Relaxed structures from a DFT study of the aqueous cleavage of the Al-N bond of Al(NH2)2(NH3)-NHAl(NH2)2(NH3) (a cluster model of AlN) by H3PO4; 3 further explicit waters

They can include metastable forms and fragments. Learned potentials proposed many of the starting structures.

An intermediate (2 Al, 24 H, 7 N, 7 O and 1 P atoms, singlet), relaxed in B3LYP-D4 in a continuum of water:
41
pbc="F F F"
N 1.322 -1.057 2.62
Al 1.805 0.187 1.07
N 2.136 1.331 -0.598
N 1.976 -1.413 -0.063
N 0.07 0.971 1.267
Al -1.51 -0.008 0.416
N -1.931 1.779 -0.591
N -2.728 0.723 1.947
N -3.202 -0.746 -0.537
O -1.86 -0.431 -3.144
P -0.449 -0.286 -2.557
O 0.064 1.168 -2.641
O 0.548 -1.265 -3.206
O -0.522 -0.656 -1.016
O 3.251 0.747 1.928
O 3.12 -0.894 -2.792
O -1.279 -1.524 1.446
H 0.378 -1.426 2.399
H 1.253 -0.564 3.514
H 3.005 1.085 -1.081
H 2.224 2.32 -0.349
H 2.191 -2.291 0.414
H 1.032 -1.489 -0.489
H 2.626 -1.321 -0.856
H 2.138 -1.029 -2.983
H -1.869 2.617 -0.007
H -2.846 1.823 -1.045
H -2.692 1.737 2.082
H -3.718 0.491 1.826
H -3.377 -1.723 -0.293
H -2.977 -0.719 -1.546
H -4.088 -0.251 -0.404
H 1.383 1.277 -1.316
H -1.229 1.877 -1.344
H -2.453 0.305 2.839
H 3.571 -1.596 -3.282
H 3.811 1.4 1.489
H 1.952 -1.848 2.776
H -0.139 1.066 2.265
H 0.087 1.936 0.93
H -1.073 -2.301 0.911

An intermediate (2 Al, 24 H, 7 N, 7 O and 1 P atoms, singlet), relaxed in B3LYP-D4 in a continuum of water:
41
pbc="F F F"
N 1.982 -1.462 -0.36
Al 1.929 0.332 0.618
N 1.759 2.26 1.383
N 3.83 0.731 -0.101
N 0.071 -0.1 1.22
Al -1.538 -0.155 0.04
N -2.074 -2.01 0.869
N -2.73 0.624 1.601
N -3.278 -0.156 -1.083
O -1.737 -0.325 -3.48
P -0.513 -1.036 -2.876
O 0.782 -0.209 -3.106
O -0.347 -2.461 -3.413
O -0.718 -1.138 -1.308
O 2.77 -0.285 2.133
O 1.3 1.178 -1.029
O -1.174 1.583 -0.543
H 1.028 -1.617 -0.723
H 2.213 -2.234 0.269
H 1.822 2.264 2.404
H 0.863 2.694 1.143
H 4.46 -0.057 0.073
H 3.85 0.907 -1.108
H 4.274 1.541 0.34
H 0.333 1.464 -0.869
H -1.384 -2.71 0.587
H -2.978 -2.369 0.552
H -2.385 0.414 2.542
H -2.763 1.645 1.532
H -3.855 0.683 -0.984
H -3.908 -0.952 -0.96
H -2.935 -0.187 -2.063
H 2.479 2.908 1.05
H -2.106 -2.033 1.892
H -3.702 0.305 1.581
H 1.19 0.6 -1.872
H 2.18 -0.488 2.87
H 2.616 -1.534 -1.158
H 0.159 -1.011 1.68
H -0.138 0.526 2.002
H -1.626 1.872 -1.345

The products' complex (2 Al, 24 H, 7 N, 7 O and 1 P atoms, singlet), relaxed in B3LYP-D4 in a continuum of water:
41
pbc="F F F"
N -2.662 -0.277 1.487
Al -1.414 -1.893 1.84
N -1.468 -1.427 3.887
N -1.293 -2.072 -0.224
N 0.153 -0.54 1.749
Al 1.61 1.32 -1.859
N 2.724 2.763 -2.8
N 1.12 0.618 -3.734
N 2.215 2.114 -0.042
O -1.364 2.011 0.166
P -0.897 1.519 -1.197
O 0.095 2.535 -1.891
O -2.037 1.103 -2.11
O 0.173 0.344 -1.034
O -2.935 -2.928 1.943
O -0.161 -3.214 2.137
O 2.905 0.047 -1.803
H -2.216 0.552 1.052
H -3.129 0.058 2.333
H -2.159 -2.013 4.362
H -0.568 -1.629 4.331
H -2.213 -2.088 -0.671
H -0.839 -2.952 -0.475
H -0.756 -1.315 -0.676
H 2.97 3.554 -2.198
H 1.03 -0.991 2.019
H 2.229 3.169 -3.6
H 1.935 0.447 -4.328
H 0.499 1.242 -4.254
H 3.212 2.34 0.002
H 1.709 2.972 0.191
H 2.037 1.462 0.726
H -1.697 -0.459 4.133
H 3.608 2.396 -3.163
H 0.629 -0.277 -3.658
H -0.503 -4.11 2.025
H -2.783 -3.823 2.269
H -3.417 -0.558 0.856
H 0.285 -0.165 0.795
H 0.046 0.272 2.361
H 3.325 -0.109 -0.948

The reactants' complex (2 Al, 24 H, 7 N, 7 O and 1 P atoms, singlet), relaxed in B3LYP-D4 in a continuum of water:
41
pbc="F F F"
N 2.528 -3.019 -0.454
Al 1.109 -1.473 -0.518
N -0.291 -3.04 -0.189
N 1.146 -1.399 1.559
N -0.487 -0.212 -0.539
Al -0.3 1.591 -1.112
N -1.558 1.247 -2.726
N 0.896 2.01 0.462
N -1.661 2.817 -0.363
O -2.399 0.644 4.321
P -1.704 0.856 2.833
O -2.695 1.67 2.002
O -0.385 1.588 3.058
O -1.53 -0.575 2.341
O 2.45 -0.194 -0.467
O 1.059 -1.744 -2.344
O 0.862 2.202 -2.309
H 3.421 -2.656 -0.794
H 2.283 -3.8 -1.07
H -1.099 -2.745 0.366
H -0.664 -3.37 -1.083
H 1.385 -2.282 2.015
H 1.839 -0.719 1.88
H 0.235 -1.104 1.955
H 0.667 -1.01 -2.834
H -2.493 0.911 -2.477
H -1.157 0.541 -3.35
H -2.584 1.49 4.758
H 1.292 2.952 0.46
H -1.252 3.72 -0.102
H -2.457 3.033 -0.968
H -2.057 2.411 0.522
H 0.084 -3.866 0.284
H 2.704 0.099 -1.351
H 1.674 1.336 0.344
H 0.476 1.858 1.398
H -1.693 2.085 -3.299
H 2.717 -3.428 0.465
H -1.197 -0.687 -1.101
H -0.887 -0.223 0.41
H 1.725 2.486 -1.983

A reactant or product on its own (1 Al, 9 H, 3 N, 4 O and 1 P atoms, singlet), relaxed in B3LYP-D4 in a continuum of water:
18
pbc="F F F"
N -0.75 2.204 1.169
Al -0.298 0.617 0.502
N 0.322 -0.774 1.709
N -1.859 -0.243 -0.277
O 0.956 0.644 -0.716
P 1.815 -0.486 -1.414
O 3.053 0.123 -2.001
O 1.957 -1.671 -0.495
O 0.85 -1.016 -2.618
H -1.595 2.376 1.71
H -0.088 2.962 1.322
H 0.944 -1.383 1.143
H 0.883 -0.403 2.484
H -2.193 0.269 -1.102
H -1.672 -1.204 -0.589
H -2.653 -0.296 0.372
H -0.408 -1.359 2.127
H 0.737 -0.362 -3.327
